According to DFT (r2SCAN), a Hf atom (bonded to 5 O at 2.01 to 2.22 Å and 1 Ti at 3.46 Å; 2.8 Å into the orthorhombic Hf0.5Zr0.5O2 from the electrode's outer plane that the polarization points away from) in a stack of TiN(111)/orthorhombic Hf₀.₅Zr₀.₅O₂/TiN(111) stack (remark: one small model of the interface; the stack's own moments are left out) has a ground-state net Bader charge on the hafnium atom of 1.91 e and a change in the atom's electron count on creating its core hole, for bands within about 1 eV of the Fermi level of 0.67.

At the RPBE + dilute-defect thermodynamics level, Cu₃Al [Pmmn] (Cu content 0.2 at.% above stoichiometry, b axis longer than a) (remark: the same calculation in r2SCAN missed its lab check on diffusion in compounds) shows an effective activation energy for Al vacancy-mediated diffusion along the a axis at 300 °C (formation + migration) of 1.93 eV, an effective activation energy for Cu vacancy-mediated diffusion along the a axis at 300 °C (formation + migration) of 1.68 eV, an Arrhenius activation energy of D_a for the Cu antisite-vacancy pair at 300 °C, including defect formation and migration of 1.82 eV and a total effective diffusion barrier (formation + migration) for Cu_i along [100] at 300 °C of 2.84 eV.

According to r²SCAN on r²SCAN+rVV10 geometries, an F atom (bonded to Ga of the surface; F-surface Ga 1.76 Å) of reacted XeF2 (split into Xe (on Zn) and 2 × F (on Ga)) on clean amorphous InGaZnO₄ surface (at a coverage of 0.86/nm²) (remark: one small patch, and a learned potential made the glass; other products may be lower) has a net Bader charge of the fluorine atom in the ground state of -0.73 e, a F Bader charge (core-hole state, incl. hole charge) of 0.02 e and an adsorbate's uptake of Bader electrons in response to core ionisation (overstates the charge transfer) of 0.22.

According to HSE06 on r²SCAN geometries, an In atom (bonded to 5 O at 2.06 to 2.21 Å) in amorphous 4:1:1 indium-gallium-zinc oxide (pristine structure from quench run 1) (remark: such values missed their lab check, which had only other elements; a learned potential made the glass) has a ¹¹⁵In nuclear quadrupole coupling constant (C_Q) of -265 MHz.

At the PBE0-D3(BJ)//ωB97X-D3(BJ) level, the gas-phase dissociative ionization e⁻ + In(NMe2)2 → In(NMe2) + NMe2⁺ + 2 e⁻ (remark: not checked against measurements; a ground state's spin is unsure; the ion is taken intact, though it has a lower isomer) shows a thermochemical threshold E_th(0 K) of 9.28 eV.

At the DFT (r2SCAN) level, an O atom (bonded to 1 In and 3 Zn; 2.82 Å from the defect) at interstitial H (charge -1; as H on metal; nearest metals In at 2.1 Å, In at 2.2 Å, In at 2.2 Å, In at 2.9 Å and Zn at 2.9 Å) in amorphous 5:1:6 indium-gallium-zinc oxide (remark: not checked against measurements; a learned potential made the glass; usually not the lowest form at this charge; without the cell's charged background, about 0.2 eV higher per unit of positive charge; with the core hole its sign may differ) shows an O 1s binding energy shift in the initial-state approximation, relative to the O mean in the pristine film of 0.44 eV and an O 1s binding energy shift in the initial-state approximation, relative to the same atom without the defect of 0.15 eV.

According to B3LYP-D4/C-PCM, the first transition state in the aqueous cleavage of the Ge-O bond of GeH3-OH by H3PO4 (3 further explicit waters, etchant at 1 mol/L, associative path; at this point: Ge-O forms and 2 H transfers) has a r(Ge–O_leaving) of 1.911 Å, a magnitude of the imaginary vibrational frequency of 634 cm-1, a r(Ge–O, forming) of 2.810 Å and a ∠(forming bond, bond to LG) of 166 degrees.

At the transition-state theory on optB88-vdW//r²SCAN+rVV10 level, the reaction O-H* + Mo(MeCp)(CO)2(NO) → O-Mo(CO)2(NO)* + MeCpH (Mo(MeCp)(CO)2(NO) = dicarbonyl(methylcyclopentadienyl)(nitrosyl)molybdenum) on amorphous SiO₂ with 4.1 OH/nm² (1.45 nm² periodic slab, gas held at 10 Pa) (remark: not checked against measurements; one patch of a glass that a learned potential made; the slab has a lower form) shows an Arrhenius activation energy for desorption of the gaseous product at 250 °C of 0.91 eV and a decadic logarithm of the rate constant for release of the gaseous product from the surface in s⁻¹ at 250 °C of 8.9.

At the ωB97M-V//ωB97X-D3(BJ) level, the gas-phase reaction Si(CH3)3(NHSi(CH3)3) + Si(OH)3(Si(OH)3) → Si(CH3)3(Si(OH)3) + Si(CH3)3(NHSi(OH)3) (second reactant: a molecular model of an oxygen vacancy, which is an Si-Si bond; surface modeled: silica) shows an Eckart transmission coefficient for the highest-energy transition state at 100 °C of 1, an Eckart transmission coefficient for the highest-energy transition state at 200 °C of 1, an Eckart transmission coefficient for the highest-energy transition state at 300 °C of 1 and an Eckart transmission coefficient for the highest-energy transition state at 400 °C of 1.

According to r²SCAN+rVV10, a free-standing (101) film of 6 cation layers cut from polar orthorhombic (Pmn21) HfO2 (indexed on a 3.4 × 5.1 × 3.8 Å cell, with 1 × (F⁻ added on the positive face and O replaced by F on the negative face) per 26 Å² cell) (remark: not checked against measurements; it may have no barrier to the lower form; only metastable) has a Δd_1,2/d_bulk (cation layers counted from the positive-polarization face) of -5.0 %, a Δd_2,3/d_bulk (cation layers counted from the positive-polarization face) of -0.6 %, a Δd_3,4/d_bulk (cation layers counted from the positive-polarization face) of -0.1 %, a Δd_4,5/d_bulk (cation layers counted from the positive-polarization face) of 0.4 % and a Δd_5,6/d_bulk (cation layers counted from the positive-polarization face) of -1.1 %.

At the PBE0-D3(BJ)/SMD//B3LYP-D4 with 12 explicit outer waters level, C₃H₂O₄²⁻ coordination to aqueous [Cu(H₂O)₄]⁺ forming [Cu(C₃H₂O₄)(H₂O)₂]⁻ with loss of 2 H₂O (ligand, in any protonation state: malonate) (remark: the same calculation in ωB97M-V/SMD missed its lab check; the method's mean absolute error on like measurements is 2.2 log units) shows a log10 of the stability constant at 25 °C of 4.2.

At the DFT-PBEsol level, the twin boundary on the (112) plane of β-Ga₂O₃ (remark: not checked against measurements) shows a work of separation (W_sep) of 1.54 J m-2.

At the r²SCAN-D4//ωB97X-D3(BJ) level, the gas-phase DEA channel Ga(CF₃)₃ + e⁻ → Ga(CF₃)₂ + CF₃⁻ (remark: not checked against measurements) shows a thermochemical threshold E_th(0 K) of 1.19 eV.

At the RPBE//rev-vdW-DF2 level, the reaction SiH3SiHSiH3* → SiH3SiH* + SiH3* on Si/Ti-terminated C54-TiSi2(131) (axes a < b < c) (remark: the saddle has no imaginary mode on a rigid slab; the barrier may be too low, as DFT didn't follow the whole path) shows a forward activation barrier from the adsorbed reactant of 0.06 eV.

According to rev-vdW-DF2//r²SCAN+rVV10, the etch step *Ti + *OH + HCl(g) + H2O(g) → *Ti-Cl + H2O(g) + H2O(g) (HCl turning OH into H2O, with H2O as the proton's relay) on hydroxylated anatase TiO₂(001) carrying 4.7 singly coordinated OH per nm² (surface unit cell of 1.28 nm²) (remark: not checked against measurements; a barrierless path may exist; a higher saddle may lie on the way; the saddle covers only a later part of the step; the saddle covers only part of the step) has a reverse reaction barrier with the products still adsorbed of 0.38 eV.

According to r²SCAN+rVV10 with spin–orbit coupling, Cl on O's site in free-standing monolayer SnO (remark: the same atoms are lower as another defect; such values missed their lab check) has a (+/0) charge transition level above the VBM of 1.78 eV, a donor ionization energy (+/0) of 1.62 eV, an absolute (+1/0) transition level (vacuum level = 0) of -4.08 eV, an acceptor ionization energy (0/-) of 2.47 eV, a (0/-) charge transition level below the CBM of 0.93 eV and an absolute (0/-1) transition level (vacuum level = 0) of -3.39 eV.

At the harmonic transition-state theory on optB88-vdW//rev-vdW-DF2 level, *CoH(PF₃)₄ → *Co(PF₃)₄ + *H on the Co/Si-terminated CoSi(100) facet (remark: the same calculation in rev-vdW-DF2 missed its lab check on barriers; no saddle was found on the path) shows a log10(k_1/s⁻¹), forward step, T = 200 °C of 10.4, a log10(k_1/s⁻¹), forward step, T = 300 °C of 11.0, a log10(k_1/s⁻¹), forward step, T = 400 °C of 11.4, a log10 of the site-normalized backward rate constant in s⁻¹ at unit coverages, 300 °C of 10.5 and a base-10 logarithm of the reactive sticking coefficient at 300 °C of 0.0.

According to HSE06 on r²SCAN geometries, an In atom (neighbours O at 2.08, 2.12, 2.17, 2.17 and 2.18 Å; nearest metal In at 3.24 Å; 2.22 Å from the defect) at an O vacancy (charge +2; the missing O was bonded to 2 In and 1 Ga; nearest metals Ga at 1.9 Å, In at 2.2 Å, In at 2.2 Å, In at 3.4 Å and In at 3.8 Å) in amorphous 3:1:1 indium-gallium-zinc oxide (remark: such values missed their lab check, which had only other elements; a learned potential made the glass; includes a lasting rearrangement of the glass) has a ¹¹⁵In nuclear quadrupole coupling constant (C_Q) of -124 MHz and an EFG tensor asymmetry of 0.47.

According to DFT (r2SCAN), Pca2₁ HfO₂ with Si on 6.25% of cation sites, the dopants filling neighbouring cation planes one after another along b (σ = 0, Hf₃₀Si₂O₆₄ simulation cell, monodomain, direction 1 = longest axis, direction 3 = +P defined from the fluorite structure) (remark: not checked against measurements; the polar phase is strongly distorted; linear only in small strains) has an elastic stiffness coefficient c11 (Voigt notation) of 271 GPa, an elastic stiffness coefficient c22 (Voigt notation) of 428 GPa, an elastic stiffness coefficient c33 (Voigt notation) of 421 GPa, an elastic stiffness coefficient c23 (Voigt notation) of 155 GPa, an elastic stiffness coefficient c13 (Voigt notation) of 107 GPa and an elastic stiffness coefficient c12 (Voigt notation) of 122 GPa.

At the r²SCAN+rVV10 level, the reaction Zr* + 4 F* + CH4(g) → Zr vacancy + ZrF3(CH3)(g) + HF(g) at a top Zr atom (originally bonded to 6 F) on amorphous-state ZrF₄ (surface unit cell of 1.39 nm²) (remark: this method missed its lab check on which materials etch; one site of one small amorphous model) shows a ΔE_rxn per atom removed (overall reaction) of 5.36 eV.

According to r²SCAN+rVV10//rev-vdW-DF2, the elementary step WOCl* + * → WCl* + O* on tetragonal WSi₂(112) with Si termination (remark: the same calculation in rev-vdW-DF2 missed its lab check; a much lower path may exist) has a forward activation barrier from the adsorbed reactant of 1.45 eV.

At the B2GP-PLYP-D3(BJ)//ωB97X-D3(BJ) level, the gas-phase dissociative ionization e⁻ + Ir(Me-amd)(CO) → Ir(Me-amd) + CO⁺ + 2 e⁻ (Me-amd: N,N'-dimethylacetamidinato) (remark: not checked against measurements) shows a thermochemical threshold E_th(0 K) of 17.43 eV.

At the r²SCAN+rVV10 level, polar orthorhombic (Pca21) Hf0.5Zr0.5O2 with Ge on 6.25% of the cation sites (clamped to the polar phase's (001) plane at 0% biaxial strain, in its own lowest orientation, one quasi-random Hf15Zr15Ge2O64 cell) (remark: not checked against measurements) shows an energy relative to the polar orthorhombic Pca2_1 film of 0.0 meV per formula unit.

At the DFT (r2SCAN) level, an O atom (bonded to 1 In and 3 Zn; 2.52 Å from the defect) at interstitial H (charge -1; as a hydroxyl; nearest metals Zn at 2.4 Å, Zn at 2.4 Å, In at 2.6 Å, Zn at 2.7 Å and Zn at 2.7 Å) in amorphous 1:3:6 indium-gallium-zinc oxide (remark: such values missed their lab check; a learned potential made the glass; metals trap two of the electrons, and in HSE06 such forms are almost never as stable as charge +1) shows a ¹⁷O quadrupole coupling constant (C_Q) of 1.22 MHz and an EFG tensor asymmetry of 0.73.

At the ωB97M-V without VV10//ωB97X-D3(BJ) level, gaseous Cu(OAc) (name: (acetato)copper) shows a molecular dipole moment of 2.36 D.

At the r²SCAN+rVV10 level, the reaction Si-CH3 + HCl → Si-Cl + CH4 of one molecule with one Si-CH3 bond in hydrogenated amorphous silicon carbide (a-SiC:H, 42 at.% H, Si₄₀C₄₄H₆₀ cell) (at one 1.87 Å bond picked for a low transition state, with the attacked Si bonded to 1 H and 3 C, and the leaving C to 3 H and 1 Si at angles of 107°, 112° and 114° to the bond) (remark: this method missed its lab check on reaction energies; the glass is a bond-switching model) shows a ΔG_rxn (25 °C, gas-phase byproduct, each gas at 1 bar) of -1.13 eV, a ΔG_rxn (400 °C, gas-phase byproduct, each gas at 1 bar) of -1.09 eV and a ΔG_rxn (900 °C, gas-phase byproduct, each gas at 1 bar) of -1.01 eV.

According to DFT (r2SCAN), lanthanum- and silicon-doped Pca2_1 HfO₂ with the two dopants on 6.25% and 3.12% of the cation sites respectively and 1.56% of the O sites vacant for charge compensation (zero external stress, random alloy modelled by one Hf₂₉La₂SiO₆₃ SQS) (remark: not checked against measurements; a more distorted form of the stress-free polar phase is lower) has a ⟨ε_∞⟩ of 4.61.

At the LAK ΔSCF on r²SCAN geometries level, an O atom (neighbours Ga at 1.83 Å (which has 4 O), Ga at 1.85 Å (4 O), Zn at 1.96 Å (4 O)) in amorphous In-Ga-Zn oxide (In:Ga:Zn = 1:3:2) (defect-free, quenched sample 7) (remark: not checked against measurements; a learned potential made the glass) shows an oxygen 1s core-level binding energy minus its mean value in the film without defects of 0.60 eV.

At the rev-vdW-DF2 level, atomic F on the Al/Rh-terminated RhAl(110) surface (1.3 F atoms/nm², most stable site) (remark: has an imaginary mode, so a lower structure may lie near) shows an imaginary vibrational frequency of F in the fixed host (lowest of three modes) of 126 cm⁻¹, an imaginary vibrational frequency of F in the fixed host (middle of three modes) of 116 cm⁻¹ and a F vibrational frequency (highest of three modes, frozen lattice) of 543 cm-1.

According to DFT (r2SCAN), a Zn atom (bonded to 3 O and 1 H; to 4 O without the defect; 1.81 Å from the defect) at an O vacancy holding two H (charge +2; as one H on metal and a hydroxyl; the missing O was bonded to 1 In and 3 Zn; nearest metals Zn at 2.0 Å, Zn at 2.3 Å, Zn at 2.4 Å, In at 2.4 Å and Zn at 3.2 Å) in amorphous indium-zinc oxide (1:3 In:Zn) (remark: not checked against measurements; a learned potential made the glass; without the cell's charged background, about 0.2 eV higher per unit of positive charge; with the core hole its sign may differ) has a Zn 1s binding energy shift in the initial-state approximation, relative to the Zn mean in the pristine film of 0.73 eV and a Zn 1s binding energy shift in the initial-state approximation, relative to the same atom without the defect of 0.89 eV.

According to DFT (r2SCAN), Cu on Si's site in NiSi [Pnma] has a net Bader charge of copper of 0.05 e, a local magnetic moment on Cu of 0.0 μB, a defect relaxation volume of -0.6 Å³, a d_min(Cu-Ni) of 2.40 Å and a d_min(Cu-Si) of 2.52 Å.

At the rev-vdW-DF2 level, the H-transfer step from adsorbed CH₂CH₂OH to the Ir(111) surface, CH₂CH₂OH* → CHCH₂OH* + H* (remark: this method missed its lab check) shows a forward activation barrier from the adsorbed reactant of 0.45 eV.